First-principles data

Compound & Space group & System & observed & Method & Result \\
\hline
TbNi2Ge2 & I4/mmm, no. 139 & - & - & DFT (r2SCAN) & density 8.79 g/cc; total density of states (TDOS) at E_F 0.61 per eV per atom \\
BaGa2SnSe6 & P1, no. 1 & treated as non-magnetic & - & DFT (r2SCAN) & volume 28.7 Å3/atom \\
Rb2NaTlF6 & Fm-3m, no. 225 & - & - & r2SCAN+rVV10 & enthalpy of formation -2.71 eV/atom \\
foordite SnNb2O6 & - & - & - & r2SCAN with independent particles and HSE06's gap, at 589 nm & birefringence at 589 nm (if below the direct band gap) 0.330; refractive index n at 589 nm (below the direct band gap) 2.62 \\
Li2PtH2 & I4/mmm, no. 139 & - & - & DFT (r2SCAN) & r2SCAN resistivity of a square wire of width 8 nm at 300 K 15.6 micro-ohm cm \\
LaAuSb2 & P4/nmm & - & - & DFT (PBEsol) & density 9.51 g/cc; total density of states (TDOS) at E_F 0.35 per eV per atom \\
BaBrO2(ClO2) & Cm, no. 8 & - & - & HSE06, on the structure from r2SCAN & ion-clamped dielectric constant from the HSE06 hybrid functional 2.99 \\
β-SbO2 & C2/c, no. 15 & - & Sb2O4 (phase not stated): formation enthalpy -895.81 kJ/mol (298 K) & DFT (r2SCAN) & enthalpy of formation -1.50 eV/atom \\
CdGa2Ge2Te2Br2 & R-3m, no. 166 & - & - & r2SCAN+D4 & enthalpy of formation -0.54 eV/atom \\
LiSc2TcAg2 & P4/mmm, no. 123 & - & - & phonons alone in r2SCAN, at 300 K & electron mean free path λ at 300 K (r2SCAN) 10.2 nm \\
Na2HgSn & Cmcm, no. 63 & - & - & r2SCAN with spin-orbit coupling & E_inv (r2SCAN, negative for inverted bands) -0.47 eV \\
NaN3 & P6/mmm, no. 191 & - & - & DFT (r2SCAN) & minimum optical vibrational frequency 18 cm⁻¹; frequency of the highest optical mode at q = 0 neglecting LO–TO splitting 2136 cm⁻¹; RMS phonon frequency 733 cm⁻¹ \\
TlPbSeBr & P4/mmm & - & - & hybrid DFT (HSE06) & calculated smallest direct gap 0.45 eV \\
ice XI (H2O) & - & - & - & DFT (r2SCAN) & piezoelectric d coefficient for hydrostatic loading 15.2 pC/N; largest shear component of the piezoelectric tensor d_ij 12.8 pC/N; max. thickness-shear k² 2.6 % \\
YCuTe2 & P3m1, no. 156 & - & - & r2SCAN+rVV10 & low-frequency dielectric constant 16.6 \\
Ba2MgGe2 & P4/mbm, no. 127 & - & - & r2SCAN+rVV10 & width of the hyperbolic energy window 0.00 eV; CIELAB chroma C*_ab 6; CIE 1976 lightness (L*) 72; a* -5; b* value -3; plasma energy (minimum over polarisation directions) 1.48 eV \\